DFT results

crystal	case	functional	workfunction [eV]
γ-CuTi-type TiAg	(101) facet, 13.5 Å thick	DFT (PBEsol)	4.21